monoclinic KAgGe2H6 in Pm | r2SCAN meta-GGA | bulk modulus B: 9 GPa
rhombohedral Hg4Cd3Se2Te5 in R3m | PET-OMAD-S (machine-learned potential) | bulk modulus B: 42 GPa
trigonal Hf6N6TeS2 in P-31m | DFT (PBEsol) | bulk modulus B: 167 GPa
trigonal ScSb5Te9 in P3m1 | rVV10 | bulk modulus B: 34 GPa
tetragonal Pd2AgSb in P4/mmm | DFT (PBEsol) | bulk modulus B: 140 GPa
hexagonal VCu3 in P63/mmc | MACE-MPA-0 (machine-learned potential) (remark: not the ground state) | bulk modulus B: 131 GPa
LiIn3Sb2Te2 in P-4m2 | PET-MAD-S 1.6 (machine-learned potential) | bulk modulus B: 32 GPa
monoclinic Cu2HgSiTe3S in Pc | PET-MAD-S 1.6+D3(BJ) (machine-learned potential) | bulk modulus B: 54 GPa
Mn5CoNi in R3m | PET-OMat-S (machine-learned potential) | bulk modulus B: 104 GPa
YWN3 in R3c | PET-OMat-S (machine-learned potential) | bulk modulus B: 170 GPa
CaBi2NbO6 in R3 | SevenNet-l3i5 (machine-learned potential) | bulk modulus B: 58 GPa
tetragonal Fe3Co4Si in I41/amd | MACE-MPA-0 (machine-learned potential) | bulk modulus B: 213 GPa
Sr4CaHg in P4/mmm | HSEsol | bulk modulus B: 16 GPa
hexagonal RbSnBi in P63mc | DFT (PBEsol) | bulk modulus B: 21 GPa
trigonal Pd2AsTe3 in P-3m1 | r2SCAN meta-GGA | bulk modulus B: 50 GPa
tetragonal ScIrRuB2 in I-4m2 | HSE06 hybrid DFT | bulk modulus B: 129 GPa